At the r²SCAN+SOC level, electrons in cubic ordered In0.25Al0.75As (P-43m, No. 215) shows a peak thermoelectric power factor per relaxation time at 300 K of 11 ×10¹⁰ W/(m K² s), a peak thermoelectric power factor per relaxation time at 600 K of 40 ×10¹⁰ W/(m K² s) and a peak thermoelectric power factor per relaxation time at 900 K of 85 ×10¹⁰ W/(m K² s).

According to HSE06+SOC, electrons in rosiaite (PbSb2O6) has a peak thermoelectric power factor per relaxation time at 300 K of 2.6 ×10¹⁰ W/(m K² s), a peak thermoelectric power factor per relaxation time at 600 K of 7.2 ×10¹⁰ W/(m K² s) and a peak thermoelectric power factor per relaxation time at 900 K of 13 ×10¹⁰ W/(m K² s).

According to HSE06+SOC, holes in rhombohedral Sr6CdSn(BO3)6 (R-3, No. 148) (remark: The holes are so heavy that they may hop rather than move in bands, which the calculation assumes) has a peak thermoelectric power factor per relaxation time at 300 K of 8.4 ×10¹⁰ W/(m K² s), a peak thermoelectric power factor per relaxation time at 600 K of 7.8 ×10¹⁰ W/(m K² s) and a peak thermoelectric power factor per relaxation time at 900 K of 6.9 ×10¹⁰ W/(m K² s).

According to HSE06+SOC, holes in tetragonal PbZrO4 (I41md, No. 109) has a peak thermoelectric power factor per relaxation time at 300 K of 5.3 ×10¹⁰ W/(m K² s), a peak thermoelectric power factor per relaxation time at 600 K of 16 ×10¹⁰ W/(m K² s) and a peak thermoelectric power factor per relaxation time at 900 K of 32 ×10¹⁰ W/(m K² s).

At the HSE06+SOC level, holes in hexagonal KZnAs (P63/mmc, No. 194) shows a max. power factor/τ (Seebeck magnitude ≥ 100 μV/K, T = 300 K) of 4.4 ×10¹⁰ W/(m K² s) and a max. power factor/τ (Seebeck magnitude ≥ 100 μV/K, T = 600 K) of 26 ×10¹⁰ W/(m K² s).

According to r²SCAN+SOC, holes in trigonal Na2PtC2 (P-3m1, No. 164) (remark: The undoped crystal's own electrons and holes change the coefficient by 10 μV/K or more up to 10¹⁹ per cm³ at 300 K, up to 10²⁰ at 600 K and up to 10²⁰ at 900 K, and the second set's often at heavier doping and lower temperature too. Those values, of which some even have their sign reversed, hang on the gap, and on giving electrons and holes the same relaxation time. r2SCAN usually makes a gap too narrow. HSE06 gives these bands a gap of 0.62 eV) has a peak thermoelectric power factor per relaxation time at 300 K of 50 ×10¹⁰ W/(m K² s), a peak thermoelectric power factor per relaxation time at 600 K of 100 ×10¹⁰ W/(m K² s) and a peak thermoelectric power factor per relaxation time at 900 K of 130 ×10¹⁰ W/(m K² s).

At the HSE06+SOC level, electrons in monoclinic Cu2CdSiSe3S (Cm, No. 8) shows a peak thermoelectric power factor per relaxation time at 300 K of 1.6 ×10¹⁰ W/(m K² s), a peak thermoelectric power factor per relaxation time at 600 K of 4.3 ×10¹⁰ W/(m K² s) and a peak thermoelectric power factor per relaxation time at 900 K of 11 ×10¹⁰ W/(m K² s).

At the HSE06+SOC level, electrons in AgCd2InSe4 (I-42m) shows a peak thermoelectric power factor per relaxation time at 300 K of 1.3 ×10¹⁰ W/(m K² s), a peak thermoelectric power factor per relaxation time at 600 K of 3.5 ×10¹⁰ W/(m K² s) and a peak thermoelectric power factor per relaxation time at 900 K of 6.3 ×10¹⁰ W/(m K² s).

At the r²SCAN+SOC level, holes in rhombohedral NaSmTe2 (R-3m, No. 166) (remark: The undoped crystal's own electrons and holes change the coefficient by 10 μV/K or more up to 10¹⁸ per cm³ at 900 K, and the second set's often at heavier doping and lower temperature too. Those values hang on the gap, and on giving electrons and holes the same relaxation time. r2SCAN usually makes a gap too narrow. In the DFT code and without spin-orbit coupling, HSE06 gives these bands a gap of 1.72 eV) shows a peak thermoelectric power factor per relaxation time at 300 K of 6.2 ×10¹⁰ W/(m K² s), a peak thermoelectric power factor per relaxation time at 600 K of 17 ×10¹⁰ W/(m K² s) and a peak thermoelectric power factor per relaxation time at 900 K of 27 ×10¹⁰ W/(m K² s).

According to r²SCAN+SOC, electrons in rhombohedral CdIn4As4S (R3m, No. 160) (remark: The undoped crystal's own electrons and holes change the coefficient by 10 μV/K or more up to 10¹⁸ per cm³ at 600 K and up to 10¹⁸ at 900 K, and the second set's often at heavier doping and lower temperature too. Those values hang on the gap, and on giving electrons and holes the same relaxation time. r2SCAN usually makes a gap too narrow. HSE06 gives these bands a gap of 0.39 eV) has a max. power factor/τ (Seebeck magnitude ≥ 100 μV/K, T = 600 K) of 1.7 ×10¹⁰ W/(m K² s) and a max. power factor/τ (Seebeck magnitude ≥ 100 μV/K, T = 900 K) of 3.4 ×10¹⁰ W/(m K² s).

According to HSE06+SOC, holes in Ba2Y2O5 (C2/m) has a peak thermoelectric power factor per relaxation time at 300 K of 11 ×10¹⁰ W/(m K² s), a peak thermoelectric power factor per relaxation time at 600 K of 23 ×10¹⁰ W/(m K² s) and a peak thermoelectric power factor per relaxation time at 900 K of 28 ×10¹⁰ W/(m K² s).

At the HSE06 level, holes in trigonal SmH3 shows a peak thermoelectric power factor per relaxation time at 300 K of 2.4 ×10¹⁰ W/(m K² s), a peak thermoelectric power factor per relaxation time at 600 K of 6.8 ×10¹⁰ W/(m K² s) and a peak thermoelectric power factor per relaxation time at 900 K of 12 ×10¹⁰ W/(m K² s).

At the r²SCAN+SOC level, electrons in monoclinic BaSiO3 (C2/c, No. 15) shows a peak thermoelectric power factor per relaxation time at 300 K of 2.9 ×10¹⁰ W/(m K² s), a peak thermoelectric power factor per relaxation time at 600 K of 7.9 ×10¹⁰ W/(m K² s) and a peak thermoelectric power factor per relaxation time at 900 K of 14 ×10¹⁰ W/(m K² s).

According to HSE06+SOC, electrons in monoclinic CsHS2O6F2 (C2/c, No. 15) has a peak thermoelectric power factor per relaxation time at 300 K of 3.1 ×10¹⁰ W/(m K² s), a peak thermoelectric power factor per relaxation time at 600 K of 8.6 ×10¹⁰ W/(m K² s) and a peak thermoelectric power factor per relaxation time at 900 K of 15 ×10¹⁰ W/(m K² s).

According to r²SCAN+SOC, electrons in α-GeSe (remark: The undoped crystal's own electrons and holes change the coefficient by 10 μV/K or more up to 10¹⁸ per cm³ at 900 K, and the second set's often at heavier doping and lower temperature too. Those values hang on the gap, and on giving electrons and holes the same relaxation time. r2SCAN usually makes a gap too narrow. HSE06 gives these bands a gap of 1.34 eV) has a max. power factor/τ (Seebeck magnitude ≥ 100 μV/K, T = 300 K) of 24 ×10¹⁰ W/(m K² s).

According to r²SCAN+SOC, holes in AgReO4 (I41/a) (remark: The holes are so heavy that they may hop rather than move in bands, which the calculation assumes) has a peak thermoelectric power factor per relaxation time at 300 K of 19 ×10¹⁰ W/(m K² s), a peak thermoelectric power factor per relaxation time at 600 K of 18 ×10¹⁰ W/(m K² s) and a peak thermoelectric power factor per relaxation time at 900 K of 17 ×10¹⁰ W/(m K² s).

According to HSE06+SOC, holes in YAgSe2 (P-421m) has a max. power factor/τ (Seebeck magnitude ≥ 100 μV/K, T = 300 K) of 2.9 ×10¹⁰ W/(m K² s) and a max. power factor/τ (Seebeck magnitude ≥ 100 μV/K, T = 600 K) of 8.0 ×10¹⁰ W/(m K² s).

According to r²SCAN+SOC, electrons in rhombohedral KLi6BiO6 (R-3m, No. 166) has a peak thermoelectric power factor per relaxation time at 300 K of 3.0 ×10¹⁰ W/(m K² s), a peak thermoelectric power factor per relaxation time at 600 K of 7.9 ×10¹⁰ W/(m K² s) and a peak thermoelectric power factor per relaxation time at 900 K of 13 ×10¹⁰ W/(m K² s).

According to HSE06+SOC, electrons in alpha-RbN3 (I4/mcm, No. 140) has a peak thermoelectric power factor per relaxation time at 300 K of 8.6 ×10¹⁰ W/(m K² s), a peak thermoelectric power factor per relaxation time at 600 K of 30 ×10¹⁰ W/(m K² s) and a peak thermoelectric power factor per relaxation time at 900 K of 50 ×10¹⁰ W/(m K² s).

At the HSE06+SOC level, holes in Ti2TlC MAX phase shows a peak thermoelectric power factor per relaxation time at 300 K of 2.5 ×10¹⁰ W/(m K² s), a peak thermoelectric power factor per relaxation time at 600 K of 9.9 ×10¹⁰ W/(m K² s) and a peak thermoelectric power factor per relaxation time at 900 K of 19 ×10¹⁰ W/(m K² s).

At the r²SCAN+SOC level, holes in MgZnSeS (P3m1) shows a peak thermoelectric power factor per relaxation time at 300 K of 5.8 ×10¹⁰ W/(m K² s), a peak thermoelectric power factor per relaxation time at 600 K of 20 ×10¹⁰ W/(m K² s) and a peak thermoelectric power factor per relaxation time at 900 K of 38 ×10¹⁰ W/(m K² s).

At the HSE06+SOC level, electrons in tetragonal CuN3 (I41/amd, No. 141) shows a peak thermoelectric power factor per relaxation time at 300 K of 10 ×10¹⁰ W/(m K² s), a peak thermoelectric power factor per relaxation time at 600 K of 31 ×10¹⁰ W/(m K² s) and a peak thermoelectric power factor per relaxation time at 900 K of 49 ×10¹⁰ W/(m K² s).

According to HSE06+SOC, electrons in SrBiSbO6 (P-31c) has a peak thermoelectric power factor per relaxation time at 300 K of 2.8 ×10¹⁰ W/(m K² s), a peak thermoelectric power factor per relaxation time at 600 K of 8.1 ×10¹⁰ W/(m K² s) and a peak thermoelectric power factor per relaxation time at 900 K of 14 ×10¹⁰ W/(m K² s).

According to HSE06+SOC, electrons in orthorhombic Ga2Te2S (Imm2, No. 44) has a max. power factor/τ (Seebeck magnitude ≥ 100 μV/K, T = 300 K) of 7.5 ×10¹⁰ W/(m K² s) and a max. power factor/τ (Seebeck magnitude ≥ 100 μV/K, T = 600 K) of 57 ×10¹⁰ W/(m K² s).

According to HSE06, electrons in rhombohedral TlTbS2 (R-3m, No. 166) has a peak thermoelectric power factor per relaxation time at 300 K of 20 ×10¹⁰ W/(m K² s), a peak thermoelectric power factor per relaxation time at 600 K of 65 ×10¹⁰ W/(m K² s) and a peak thermoelectric power factor per relaxation time at 900 K of 110 ×10¹⁰ W/(m K² s).

According to r²SCAN+SOC, electrons in tetragonal AgZn2GaSe4 (I-42m, No. 121) has a peak thermoelectric power factor per relaxation time at 300 K of 1.3 ×10¹⁰ W/(m K² s), a peak thermoelectric power factor per relaxation time at 600 K of 3.6 ×10¹⁰ W/(m K² s) and a peak thermoelectric power factor per relaxation time at 900 K of 6.5 ×10¹⁰ W/(m K² s).

At the HSE06+SOC level, electrons in monoclinic MoAl3 (C2/m, No. 12) shows a peak thermoelectric power factor per relaxation time at 300 K of 7.5 ×10¹⁰ W/(m K² s), a peak thermoelectric power factor per relaxation time at 600 K of 24 ×10¹⁰ W/(m K² s) and a peak thermoelectric power factor per relaxation time at 900 K of 41 ×10¹⁰ W/(m K² s).

According to HSE06+SOC, holes in AgCuCdSiTe4 (I-4) has a peak thermoelectric power factor per relaxation time at 300 K of 5.3 ×10¹⁰ W/(m K² s), a peak thermoelectric power factor per relaxation time at 600 K of 18 ×10¹⁰ W/(m K² s) and a peak thermoelectric power factor per relaxation time at 900 K of 37 ×10¹⁰ W/(m K² s).

At the HSE06+SOC level, electrons in orthorhombic Cu2ZnGeSe2S2 (Pmn21, No. 31) shows a max. power factor/τ (Seebeck magnitude ≥ 100 μV/K, T = 300 K) of 1.6 ×10¹⁰ W/(m K² s) and a max. power factor/τ (Seebeck magnitude ≥ 100 μV/K, T = 600 K) of 15 ×10¹⁰ W/(m K² s).

According to r²SCAN+SOC, holes in orthorhombic LiAlB14 (Imma, No. 74) has a peak thermoelectric power factor per relaxation time at 300 K of 12 ×10¹⁰ W/(m K² s), a peak thermoelectric power factor per relaxation time at 600 K of 32 ×10¹⁰ W/(m K² s) and a peak thermoelectric power factor per relaxation time at 900 K of 47 ×10¹⁰ W/(m K² s).

At the HSE06+SOC level, holes in K3AuGe4 (Pmmn) shows a peak thermoelectric power factor per relaxation time at 300 K of 18 ×10¹⁰ W/(m K² s), a peak thermoelectric power factor per relaxation time at 600 K of 52 ×10¹⁰ W/(m K² s) and a peak thermoelectric power factor per relaxation time at 900 K of 92 ×10¹⁰ W/(m K² s).

According to HSE06+SOC, holes in orthorhombic SiAs2 (Pbam) has a peak thermoelectric power factor per relaxation time at 300 K of 6.1 ×10¹⁰ W/(m K² s), a peak thermoelectric power factor per relaxation time at 600 K of 15 ×10¹⁰ W/(m K² s) and a peak thermoelectric power factor per relaxation time at 900 K of 23 ×10¹⁰ W/(m K² s).